tetragonal Cs3Rb2Br2I3 (I4/mmm); DFT-PBE; CBM effective mass: 0.35 m_0